First-principles data

tetragonal SrNiIn6 (space group P4/mmm, #123) | DFT (r2SCAN) | heat of formation -0.3 eV per atom
monoclinic BaIn2ZrF8 (space group P2/m, #10) | DFT (r2SCAN) | heat of formation -3.3 eV per atom
trigonal NaFeGaH6 (space group P312, #149) | DFT (r2SCAN) | heat of formation -0.1 eV per atom
monoclinic C10H8N6O4Tl2 (space group P2_1/c, #14) | r2SCAN+rVV10 | heat of formation -0.1 eV per atom
orthorhombic Cs2AgMnCl5 (space group Cmc2_1, #36) | r2SCAN+U+rVV10 | heat of formation -1.7 eV per atom
full-Heusler Ru2CrAl (space group Fm-3m) | DFT (r2SCAN) | heat of formation -0.4 eV per atom
La2RhGe (space group P21/m) | DFT (r2SCAN) | heat of formation -0.8 eV per atom
rhombohedral Pu2ON (space group R-3m, #166) | DFT (r2SCAN) | heat of formation -2.3 eV per atom
monoclinic Hf2NiGe2 (space group C2/m, #12) | DFT (r2SCAN) | heat of formation -0.7 eV per atom
monoclinic La3Cu4Zn2 (space group C2/m, #12) | DFT (r2SCAN) | heat of formation -0.2 eV per atom
tetragonal La2Pt4Sn3Ge (space group P-4m2, #115) | DFT (r2SCAN) | heat of formation -1.0 eV per atom
monoclinic Rb3K2InI6 (space group C2/m, #12) | r2SCAN+rVV10 | heat of formation -1.5 eV per atom
C11H11NOS2 (space group P-1) | r2SCAN+rVV10 | heat of formation -0.1 eV per atom
triclinic Au8SnSb2 (space group P-1, #2) | DFT (r2SCAN) | heat of formation 0.0 eV per atom
cubic RuAl12 (space group Im-3, #204) | DFT (r2SCAN) | heat of formation -0.2 eV per atom
tetragonal Sr2LaRh (space group P4/nmm, #129) | DFT (r2SCAN) | heat of formation -0.4 eV per atom